Simulation summary

Task: estimate the r2SCAN meta-GGA result for molybdenum substituting for tungsten (5-fold site) in W2Ag2O7 in No. 2 (1 in 8) (remark: doubtful).
Answer: energy of substitution 0.80 eV

Q: What does vdW-DF3-opt1 give for TaSi2 in No. 151?
A: The D(E) averaged from about 0.4 eV below to about 0.4 eV above EF is 0.301 states/eV per atom.

Q: What does HSE06 hybrid DFT give for titanium substituting for molybdenum in scheelite-type MoCaO4 (1 in 8)?
A: The net μ_spin per cell is 2 μB.

Task: estimate the MS-B86bl result for a neutral oxygen vacancy (site 4 of 4) in MnNaO4 in No. 14 (24-atom cell).
Answer: net μ_spin per cell 2 μB and largest single-site spin moment (m_max) 0.792 μB

Task: estimate the TPSS result for a neutral Sn-on-Ge antisite (site 1 of 2) in HfSnGe2O8 in Imm2 (36-atom cell, from the pure elements) (remark: doubtful: it includes the strain energy of another functional's geometry).
Answer: defect formation energy -0.09 eV

Q: What does MS-B86bl give for silicon substituting for germanium in Ti3Ge in No. 139 (1 in 9)?
A: The D(E) averaged from about 0.4 eV below to about 0.4 eV above EF is 1.048 states/eV per atom.

Q: What does DFT (PBEsol) give for the Zr2B (11-20) surface in No. 160 (9.5 Å film) (remark: doubtful: the cells may differ in a second way, such as a distortion that only some of them made, so their differences needn't come from the stated change)?
A: The work function Φ is 3.33 eV.

Task: estimate the DFT-LDA result for HgAlGaSe2 in C2/m.
Answer: E_form -0.45 eV/atom

Q: What does DFT (PBEsol) give for Ag4NdLa2Mg4 in No. 71?
A: The D(E) averaged from about 0.4 eV below to about 0.4 eV above EF is 1.284 states/eV per atom, the DOS spin polarization near EF is 41.26 % and the largest single-site spin moment (m_max) is 3.258 μB.

Q: What does rVV10 give for a two-dimensional (2D) nanosheet of B7N4P3 in No. 8 (1 layer)?
A: The E_form is -0.35 eV/atom.

Task: estimate the r2SCAN meta-GGA result for BaCaGa6SiGe in Amm2.
Answer: E_form -0.37 eV/atom

Q: What does MS-PBEl give for Zn4HfSnO8 in P2/m?
A: The calculated largest energy gap near the Fermi level is 1.981 eV and the calculated HOMO-LUMO energy gap ΔEHL is 1.981 eV.

Q: What does DFT (PBEsol) give for CoPtGe in No. 156 (remark: without LO-TO splitting)?
A: The highest phonon wavenumber at q = 0 (without LO–TO splitting) is 282 1/cm.

Task: estimate the SevenNet-0 (machine-learned potential) result for Zn3CuCdMgO6 in No. 143.
Answer: polycrystalline shear wave velocity 2.319 km s⁻¹ and Debye temperature derived from elastic moduli 332.1 K

Q: What does DFT (PBEsol) give for a neutral scandium-on-iridium antisite in Ir3Sc5 in No. 193 (32-atom cell, Sc-rich)?
A: The defect formation energy is 0.90 eV.

Q: What does optB86b-vdW give for indium substituting for aluminum (next to 4 Sb) in Al2GaPSb2 in No. 156 (1 in 18) (remark: doubtful: it includes the strain energy of another functional's geometry)?
A: The energy of substitution is 0.43 eV.

Task: estimate the DFT (PBEsol) result for a neutral calcium vacancy in CuAgYCa in No. 216 (32-atom cell).
Answer: D(E) averaged from about 0.4 eV below to about 0.4 eV above EF 0.727 states/eV per atom

Task: estimate the HSEsol+SOC result for the TaMgN2 (101) surface in No. 141 (3.8 Å film).
Answer: calculated minimum direct band gap 0.827 eV

Task: estimate the DFT (PBEsol) result for the Au2GdSi2 (100) surface in No. 139 (8.5 Å film).
Answer: D(E) averaged from about 0.2 eV below to about 0.2 eV above EF 0.701 states/eV per atom, DOS spin polarization near EF -17.53 % and largest single-site spin moment (m_max) 6.986 μB

Q: What does MACE-MPA-0 (machine-learned potential) give for Y2Cu2Ga in C2/c?
A: The E_form is -0.41 eV/atom.

Q: What does r²SCAN+SOC give for a neutral aluminum-on-silver antisite in Al3Cu4Ag in No. 51 (32-atom cell, from the pure elements) (remark: doubtful: it includes the strain energy of another functional's geometry)?
A: The defect formation energy is -0.44 eV.

Task: estimate the HSE06 hybrid DFT result for the HgCd4S4Se (010) surface in No. 44 (8.3 Å film).
Answer: surface energy 0.33 J m-2

Q: What does DFT (PBEsol) give for Ir2Ba2BGe2 in No. 12?
A: The D(E) averaged from about 0.4 eV below to about 0.4 eV above EF is 0.389 states/eV per atom.

Q: What does r2SCAN meta-GGA give for neutral hydrogen in an interstitial position in Mo3Nb2 in No. 123 (40-atom cell)?
A: The largest displacement of a host atom is 0.072 angstrom.

Task: estimate the DFT (PBEsol) result for TaMoO4 in I41md.
Answer: cell volume per atom 11.3 Å³/atom

Q: What does rev-vdW-DF2 give for the Ir5VNb4 (110) surface in No. 123 (6.0 Å film)?
A: The D(E) averaged from about 0.2 eV below to about 0.2 eV above EF is 0.996 states/eV per atom.

Task: estimate the r2SCAN meta-GGA result for a (110) film of CrTi2Te4 (about 7 Å thick (on the ordered crystal's own axes)).
Answer: D(E) averaged from about 0.2 eV below to about 0.2 eV above EF 0.247 states/eV per atom, DOS spin polarization near EF 99.98 % and largest single-site spin moment (m_max) 3.840 μB

Task: estimate the DFT (PBEsol) result for the Ag2GeSSe2 (010) surface in No. 36 (7.1 Å film).
Answer: E_vac − E_CBM 4.52 eV

Q: What does r2SCAN meta-GGA give for the SnInCu (101) surface in No. 131 (7.3 Å film)?
A: The D(E) averaged from about 0.2 eV below to about 0.2 eV above EF is 0.369 states/eV per atom.

Task: estimate the HSE06 hybrid DFT result for the (100) surface of Al2S3 in C2/m (7.4 Å film).
Answer: calculated minimum direct band gap 2.789 eV
In the lab, bulk Al2S3 (P61) shows a band gap of 4.1 eV.

Q: What does v2-sregTM give for the Cu2Ni5Ti (100) surface in No. 139 (3.6 Å film)?
A: The work function Φ is 4.80 eV.

Task: estimate the HSE06 hybrid DFT result for Al3Pt2La2Mg in No. 8.
Answer: D(E) averaged from about 0.2 eV below to about 0.2 eV above EF 0.606 states/eV per atom